DFT-LDA gives the scandium aluminum nitride ScAlN2 [P-4m2, tetragonal] an electron effective mass of 0.60 electron masses.

DFT (PBEsol) gives the sodium niobium sulfide NaNbS2 [P63/mmc, hexagonal] an electron effective mass of 0.54 electron masses.

Measurements on SiC (F-43m) find an electron mass of 0.31 m_e (zincblende). DFT (r2SCAN) predicts that 3C-SiC [F-43m] has an electron effective mass of 0.29 electron masses.

Measurements on ZnSe (phase not stated) at ambient pressure find an electron mass of 0.16 m_e (4.2 K, photoluminescence). mBJ predicts that hexagonal ZnSe (at 1 GPa) has an electron effective mass of 0.20 electron masses.

DFT (PBE) predicts that AlYO3 [P3m1] has an electron effective mass of 0.40 electron masses.

DFT (PBE) gives rocksalt LiBr [Fm-3m, cubic] an electron effective mass of 0.35 electron masses.

WC predicts that AlB2N2P [I-4m2, tetragonal] has an electron effective mass of 0.34 electron masses.

In experiments on BP (F-43m), the electron mass is 0.67 m_e (zincblende, 300 K). DFT (PBEsol) gives cubic BP an electron effective mass of 0.31 electron masses.

DFT-LDA predicts that half-Heusler TiPtGe [F-43m, cubic] has an electron effective mass of 0.51 electron masses.

DFT (PBEsol) predicts that GaB2N2P [I-4m2, tetragonal] ((001) in-plane biaxial strain of +3.6%) has an electron effective mass of 0.42 electron masses.

Experiment gives unstrained ZnO (P63mc) an electron mass of 0.28 m_e (density-of-states). WC gives B4 ZnO ((0001) in-plane biaxial strain of +3.6%) an electron effective mass of 0.13 electron masses.

DFT (PBEsol) gives the beryllium zinc sulfide BeZnS2 [P-4m2, tetragonal] (-3.6% strain along [100], no Poisson relaxation) an electron effective mass of 0.39 electron masses.